First-principles data

tetragonal LiAgSr₂Te₂F₂ (P4̄m2, No. 115) was studied in LMBJ, where its theoretical energy band gap equals 3.10 eV.